Compound	Space group	Theory	Remark	Result
monoclinic Au1 C8 Cu1 N6	Cm	mBEEF	doubtful	hole mass (harmonic mean over directions) 2.952 m_e
tetragonal PbMg2H6 (lead magnesium hydride)	P4/mmm	LAK	doubtful	hole mass (harmonic mean over directions) 1.082 m_e
rhombohedral Sr2AuAs (strontium gold arsenide)	R3m	PBEsol	doubtful: the gap is so narrow that the bands may be inverted	hole mass (harmonic mean over directions) 1.293 m_e
AlB3N3P	Cm	vdW-DF2	doubtful	hole mass (harmonic mean over directions) 0.441 m_e
monoclinic K1 Mg1 Na2 P4 Rb1 Zn3	Cm	PBEsol	doubtful	hole mass (harmonic mean over directions) 0.524 m_e
cubic YScF6 (yttrium scandium fluoride)	Fm-3m	LDA	doubtful	hole mass (harmonic mean over directions) 3.749 m_e
orthorhombic Y3Sc2GaN6 (yttrium scandium gallium nitride)	Cmmm	PBEsol	doubtful: the gap is so narrow that the bands may be inverted	hole mass (harmonic mean over directions) 0.261 m_e
rhombohedral ordered Ba0.5Sr0.5Cl2	R-3m	HSE12	-	hole mass (harmonic mean over directions) 1.202 m_e; shear modulus (Hill average) 13.13 GPa; Young's modulus (Hill average) 34.84 GPa; elastic constant C11 49.22 GPa; elastic constant C12 24.18 GPa; elastic constant C13 26.82 GPa
rhombohedral Br1 H1 I1 Y1	R3m	rev-vdW-DF2	-	hole mass (harmonic mean over directions) 0.944 m_e
tetragonal Cs2KRbSe2 (cesium potassium rubidium selenide)	P-4m2	r2SCAN	doubtful	hole mass (harmonic mean over directions) 2.302 m_e
monoclinic Ba2 La4 O3 S5	Cm	PBEsol	-	hole mass (harmonic mean over directions) 1.420 m_e; highest zone-centre vibration of the computed cell 409.2 cm⁻¹
InAl2NP2	Imm2	r2SCAN	doubtful: two programs disagree under PBEsol	hole mass (harmonic mean over directions) 0.330 m_e